{"compound": "4H-SiC (P63mc) with a substitutional Ga concentration of 1.3×10²¹/cm³ (2.78% of C lattice sites)", "system": "charge-neutral periodic doping, hexagonal site bonded to 4 silicon atoms, cell fixed to the undoped r2SCAN lattice, dopant site symmetry 3m, no spin-orbit interaction", "method": "TASK on r2SCAN geometries", "remark": "not checked against measurements; another form is close in energy, and other methods may prefer it; the valence band edge is ill-defined", "calculated mean energy of the second-lowest minority-spin impurity band in the gap (above the valence band edge) [eV]": 1.04, "calculated bottom of the second-lowest minority-spin impurity band in the gap (above the valence band edge) [eV]": 0.76, "calculated top of the second-lowest minority-spin impurity band in the gap (above the valence band edge) [eV]": 1.79, "filling of the second-lowest minority-spin impurity band in the gap [%]": 81, "share on Ga of the second-lowest minority-spin impurity band in the gap [%]": 32, "contribution from atoms neighbouring the Ga impurity to the second-lowest-lying minority-spin defect band in the gap [%]": 26}
{"compound": "substrate-free ZrO2 film with a thickness of 5 cation layers, cut parallel to the (111) plane of the polar Pca21 crystal", "system": "P ∥ c, F⁻(ads) on the P+ face and substitutional F_O on the P− face, 2 of each per 46 Å² cell", "method": "one-shot HSE06 on r2SCAN+rVV10 orbitals and geometries", "remark": "not checked against measurements", "energy of the uncleaved crystal above the bulk monoclinic phase (space group P21/c) [meV per cation]": 62.4, "ionisation potential shift relative to the clean slab (measured from the bulk valence band maximum, averaged over the two faces) [eV]": -0.82}
{"compound": "AlN with 16.7% cation-site Er doping in the layered-hexagonal (h-BN-type) phase, layers held planar", "system": "unstressed, disorder represented by a single Al40Er8N48 quasirandom cell", "method": "DFT-PBEsol", "remark": "not checked against measurements", "lattice parameter a [angstrom]": 3.403, "unit-cell dimension along the c axis [angstrom]": 4.346}
{"compound": "GaCl3 adsorbed on bare amorphous InGaZnO4", "system": "coverage 0.86 per nm², intact", "method": "rev-vdW-DF2//r2SCAN+rVV10", "remark": "not checked against measurements; partly dissociated, with a bond stretched by over 18%; one small patch, and a learned potential made the glass; counts from the monomer, though the vapour can be largely dimers", "E_slab+ads − E_slab − E_ads,free [eV]": -2.64}
{"compound": "NH2/NH-terminated amorphous Si3N4 (4.3 NH2/nm², 4.3 NH/nm²)", "system": "reaction [C2H3O2]* + Hf(MeCp)2Me2 → Me* + [C2H3O2]Hf(MeCp)2Me (Hf(MeCp)2Me2 = dimethylbis(methylcyclopentadienyl)hafnium) at a full inhibitor layer of acetic acid (bound by AcOH + NH2* → C2H3O2* + NH3; 4.3 per nm²), less one molecule per cell,, slab cell with a surface area of 1.16 nm²", "method": "optB88-vdW//r2SCAN+rVV10", "remark": "not checked against measurements; its edge-sharing tetrahedra may be unusually reactive; one patch of a glass that a learned potential made; the slab has a lower form", "ΔE_rxn (separated reactants → adsorbed products) [eV]": -1.86, "overall reaction energy, separated reactants to separated products [eV]": -0.81}
{"compound": "chlorine transfer to the surface (SiH2Cl2* → SiH2Cl* + Cl*) on Si-terminated CoSi2(111) with an initial Si adatom density of 16.1 nm⁻²", "system": "lateral cell area: 1.12 nm²", "method": "r2SCAN+rVV10//rev-vdW-DF2", "remark": "not checked against measurements", "reaction energy relative to isolated adsorbed species, without coadsorbate interactions [eV]": -1.02}
{"compound": "an extra O atom in amorphous Ti42Si8N50", "system": "in one cell, at the most stable site, with nearby atoms Si 1.61, Ti 1.87, N 2.56 Å away, without zero-point energy", "method": "DFT-r2SCAN", "remark": "not checked against measurements; a learned potential made the glass", "E_sol (most stable site, per atom, vs. triplet O2 gas) [eV]": -4.95}
{"compound": "2-atom Cu nanocluster on the Si(100)-(2×1) surface whose dimer atoms are each terminated by one H", "system": "lowest-energy geometry found, no chemical reaction with the support", "method": "r2SCAN+rVV10", "remark": "this method missed its lab check; an atom lies within the surface; includes the cost of raising sunken adatoms to the surface", "cluster binding energy per atom vs. separated adatoms on the surface (positive = bound) [eV]": 0.31, "energy to remove one atom from the cluster as an isolated adatom [eV]": 0.62}